Ru(CH3NC(CH3)NCH2)(Me-amd) adsorbed on Ru(10-11), Me-amd: N,N'-dimethylacetamidinate by rev-vdW-DF2 (remark: this method missed its lab check) → reaction energy to form it from solid ruthenium and gaseous CH₄, NH₃ and H₂ 5.43 eV
Cu(111) (bare) versus SiOCH, represented by methylated amorphous SiO₂ with 2.8 Si–CH₃ and 1.4 OH per nm², initial uptake of methoxo(methyl)bis(methylcyclopentadienyl)hafnium with no inhibitor, precursor at 10 Pa by transition-state theory on optB88-vdW//r²SCAN+rVV10 (no better than guessing on published processes) (remark: r2SCAN+rVV10 missed its lab check on sticking probabilities; first steps on ideal surfaces, not a film's selectivity; one patch of a glass that a learned potential made; the limits are for a further step that takes 1 s or no time; the slab may have a lower form; this approach missed its lab check on selectivity; uptake on Cu(111) may be too high) → lower bound on log10 of the ratio of uptake rates, Cu(111) to SiOCH, at 150 °C -10.1, lower bound on log10 of the ratio of uptake rates, Cu(111) to SiOCH, at 250 °C -8.5, lower bound on log10 of the ratio of uptake rates, Cu(111) to SiOCH, at 350 °C -6.9, upper limit of the log10 uptake-rate ratio Cu(111)/SiOCH at 150 °C -1.9, upper limit of the log10 uptake-rate ratio Cu(111)/SiOCH at 250 °C -1.8, upper limit of the log10 uptake-rate ratio Cu(111)/SiOCH at 350 °C -1.4
single Zr atom on S-deficient freestanding monolayer 1H-MoS₂, two neighbouring S atoms removed from the top surface by HSE06+rVV10 on r²SCAN+rVV10 geometries (remark: not checked against measurements) → out-of-plane diffusion barrier across the sheet from the top side, from the landing site 4.07 eV, penetration barrier from below, relative to the landing site 1.18 eV
gas-phase reaction WOF₄ + HI → WOF₃I + HF by CCSD(T)//ωB97X-D3(BJ) (remark: the same calculation in ωB97M-V missed its lab check on activation energies; its basis overbinds saddles with such heavy atoms, so the barrier is probably too low) → singlet TS enthalpy relative to isolated reactants (T = 298 K) 54.1 kJ/mol
amorphous In-Ga-Zn oxide (In:Ga:Zn = 2:1:1), O atom (bonded to 1 In, 1 Ga and 1 Zn; 3.27 Å from the defect) at interstitial H (charge +1; as a hydroxyl; nearest metals In at 2.6 Å, In at 2.7 Å, In at 2.7 Å, Zn at 2.8 Å and Ga at 3.2 Å) by HSE06 on r²SCAN geometries (remark: such values missed their lab check; a learned potential made the glass) → C_Q (e²qQ/h) of ¹⁷O 6.22 MHz
H* adlayer on Si-terminated ZrSi₂(021) (cell axes c < a < b), 0.92 nm² cell by RPBE//rev-vdW-DF2 (remark: not checked against measurements) → integral formation energy per adsorbate at 1.1 nm⁻², referred to gaseous H₂ -0.43 eV, integral formation energy per adsorbate at 4.4 nm⁻², referred to gaseous H₂ -0.28 eV, integral formation energy per adsorbate at 6.6 nm⁻², referred to gaseous H₂ -0.17 eV, integral formation energy per adsorbate at 8.7 nm⁻², referred to gaseous H₂ -0.11 eV, integral formation energy per adsorbate at 13.1 nm⁻², referred to gaseous H₂ -0.08 eV, integral formation energy per adsorbate at 17.5 nm⁻², referred to gaseous H₂ -0.02 eV
tetragonal (P42/nmc) HfO2 with Al on 12.5% of the cation sites, Ce on 6.25% of the cation sites and compensating vacancies on 3.12% of the O sites, stress-free, one quasi-random Hf26Al4Ce2O62 cell by r²SCAN+rVV10 (remark: the tetragonal cell is distorted, and is tetragonal only on average) → CN_eff(Al) 4.4, d_mean(Al), bond length 1.824 Å, CN_eff(Hf) 6.5, d_mean(Hf), bond length 2.126 Å, CN_eff(Ce) 7.1, d_mean(Ce), bond length 2.292 Å
gas-phase dissociative ionization e⁻ + AlCl2(OSiMe3) → AlCl(OSiMe3) + Cl⁺ + 2 e⁻ by ωB97M-V//ωB97X-D3(BJ) (remark: not checked against measurements) → reaction threshold energy from thermochemistry at 0 K 18.10 eV
Ba-doped, O-deficient tetragonal HfO₂ (P42/nmc) with Ba on 6.25% of cation sites and compensating vacancies on 3.12% of O sites, stress-free, one quasi-random Hf30Ba2O62 cell by DFT-HSE06 (remark: not checked against measurements; the tetragonal cell is distorted, and is tetragonal only on average) → ⟨ε∞⟩ 4.36
monoclinic HfO2 [P21/c], Tc on Hf's site, net spin 3 μB at charge 0 and 2 μB at charge -1 by DFT-r2SCAN (remark: the host also self-traps holes; such energies were too low in their lab check) → vertical emission energy for radiative hole capture at charge state -1 2.55 eV, optical ionization energy (vertical) for hole detrapping from charge 0 4.09 eV
amorphous indium gallium zinc oxide with an atomic ratio of In:Ga:Zn = 1:3:2, Ga atom (bonded to 4 O; 3.60 Å from the defect) at interstitial H (charge -1; as H on metal; nearest metals Zn at 1.7 Å, Zn at 2.1 Å, Ga at 2.5 Å, In at 3.2 Å and Zn at 3.4 Å) by HSE06 on r²SCAN geometries (remark: such values missed their lab check; a learned potential made the glass; usually not the lowest form at this charge) → nuclear quadrupole coupling constant C_Q of ⁷¹Ga -23.9 MHz
non-crystalline GeO₂, reaction Ge-O + H2 → Ge-H + H-O of one molecule with one Ge-O bond, lowest found in a search over such bonds by r²SCAN+rVV10 (remark: this method missed its lab check on reaction energies; a learned potential made the glass; reducing the cations instead may be far more favourable) → energy change on reaction, starting from the free gas and the gas-free glass (negative when favoured) -0.76 eV